DFT results

CaFCl in P6$_3$/mmc, neutral calcium vacancy, 24 atoms per supercell, pure elements as reference by SevenNet-l3i5 (machine-learned potential) => ΔE$_f$ 9.4 eV
ordered Sn$_{0.5}$Ge$_{0.25}$Si$_{0.25}$ in P3m1, neutral germanium vacancy (next to 3 Si and 1 Sn), 32 atoms per supercell, pure elements as reference by DFT-PBEsol => ΔE$_f$ 1.6 eV
GeSi$_2$N$_4$ in Pm, neutral nitrogen vacancy (site 3 of 8), 28 atoms per supercell, pure elements as reference by DFT-PBE => ΔE$_f$ 5.3 eV
Sb4Te5Se in P1, neutral Te interstitial, 30-atom cell, from the pure elements by DFT (LDA) (remark: doubtful: it includes the strain energy of another functional's geometry) => ΔE$_f$ 1.5 eV
AgCuIn4 in I422, neutral Cu-on-In antisite, 24-atom cell, from the pure elements by DFT-r2SCAN => ΔE$_f$ 0.7 eV
rock-salt HfN in Fm-3m, neutral N vacancy, 32-atom cell, Hf-rich by PET-OMat-S (machine-learned potential) => ΔE$_f$ -0.2 eV
φ-AgIn$_2$ in I4/mcm, neutral indium on the silver site, supercell size: 24 atoms, chemical potential limit: Ag-rich by PET-OMAD-S (machine-learned potential) => ΔE$_f$ 0.5 eV
ScGe$_2$SbTe$_5$ in P3m1, neutral tellurium vacancy (next to 6 Ge), 36 atoms per supercell, pure elements as reference by DFT (LDA) => ΔE$_f$ 2.7 eV